Computed values

When a neutral V_Pd center in BaPdTe (barium palladium telluride) in P6_3/mmc (24-atom cell, from the pure elements) is calculated with DFT-PBEsol, the E_form is 0.1 eV.

When the (110) surface plane of chromium nitride in I4/m (15.9 Å film) is calculated with hybrid DFT (HSE06), the calculated E_g is 0.0 eV.

When the (110) surface plane of YAlSi (yttrium aluminum silicide) in I4_1md (4.3 Å film) is calculated with DFT-PBEsol, the electron affinity is 3.8 eV.

We ran MVS on the (10-10) surface plane of Ba-Mg-Sn compound Ba2MgSn6 in P-3m1 (18.0 Å film) and found that its E_vac − E_F is 2.8 eV.

We ran hybrid DFT (HSE06) on a Mg_Ru center in WC-type ruthenium monoboride (1 in 18) and found that its substitution energy E_sub is 2.8 eV.

When Nb3Se4 (niobium selenide) in P6_3/m is calculated with GFN1-xTB (tight binding), the density of electronic states g(E) within roughly 0.4 eV on either side of the Fermi level is 0.993 states/eV per atom.

We ran HSE06@PBE on InAlPAs in Cm and found that its calculated largest eigenvalue gap in the neighborhood of the Fermi level is 1.843 eV and its calculated energy gap between occupied and unoccupied states is 1.843 eV.

When the (101) surface plane of Sc-Ga-Sn compound Sc2GaSn3 in I4_1/amd (8.2 Å film) is calculated with optPBE-vdW, the density of electronic states g(E) within roughly 0.2 eV on either side of the Fermi level is 0.658 states/eV per atom.

When Cs4Au2Cu2TeSe2S in P1 is calculated with DFT-PBEsol (remark: doubtful: it relaxed to a cell whose proportions differ from the given one's by over 8%), the ΔH_f is -0.7 eV atom⁻¹.

When the Hf-V-W compound Hf3V2W4 in Immm is calculated with DFT (r2SCAN), the V/N is 17 Å³ per atom.

We ran rMS-RPBEl on FrAsSe3 in P2_1 and found that its effective mass of electrons is 0.73 m_e.

When a neutral Te vacancy (site 3 of 3) in Hf2Zr2S5Te3 in P1 (24-atom cell, from the pure elements) is calculated with rVV10 (remark: doubtful: it relaxed to a cell whose proportions differ from the given one's by over 8%), the E_form is 2.8 eV.